Crystal	Space group	System	Functional	Remark	Result
CuHfSn	P6$_{3}$mc, #186	ε_[1-100] = -2%, uniaxial	r2SCAN meta-GGA	-	min. optical phonon freq. at Γ (imag. as negative) 93.85 cm⁻¹
BaPbTe$_{2}$	R-3m, #166	-	DFT (PBEsol)	-	atomic volume 37.6 A^3/atom
Mn3Co4Ru2Bi3	Imm2	-	HSE12s	doubtful: the reference from which the result counts may be unsound	energy relative to the composition-weighted average of MnRu$_{2}$Bi and MnCo$_{2}$Bi in their Fm-3m forms -13.18 meV per atom
Hg$_{2}$SeTe$_{2}$Zn	Imm2, #44	at a pressure of 3 GPa	rev-vdW-DF2	-	computed bandgap energy 0.00 eV
FrBr2	C2/m	-	TASK	doubtful	harmonic mean of the directional hole effective masses 1.177 m0
In4NAs2P	P3m1	-	r2SCAN meta-GGA	without LO-TO splitting	top zone-centre optical mode 506 cm⁻¹
TiGe	P21/m	-	r2SCAN meta-GGA	-	DOS within ~0.4 eV of E$_{F}$ 0.519 states/eV per atom; highest zone-center phonon frequency of the computed cell 304.7 cm⁻¹
Cd$_{4}$MgS$_{2}$Se$_{3}$	Imm2, #44	(001) in-plane biaxial strain of -3%	r2SCAN meta-GGA	-	a 4.112 Å; unit-cell edge length b 4.120 Å; c 31.11 Å; density 4.884 g cm⁻³; ⟨d$_{NN}$⟩ 2.555 Å; minimum distance from Cd to its nearest neighbors 2.542 Å
Al$_{4}$As$_{2}$PSb	I-4, #82	-	DFT (PBEsol)	-	bulk modulus 70 GPa
Co$_{4}$NiPd$_{3}$Si$_{4}$	I-42m, #121	same cell size and shape as Pt$_{4}$NiPd$_{3}$Si$_{4}$	r2SCAN meta-GGA	doubtful; without LO-TO splitting	top zone-centre optical mode 412 cm⁻¹
C$_{2}$SiTa$_{2}$V	I4mm, #107	-	DFT (PBEsol)	without LO-TO splitting	top zone-centre optical mode 756 cm⁻¹
Ru$_{2}$SnZr	Fm-3m, #225	+1% biaxial strain in (001), no Poisson relaxation	MACE-MPA-0 (machine-learned potential)	without LO-TO splitting	top zone-centre optical mode 205 cm⁻¹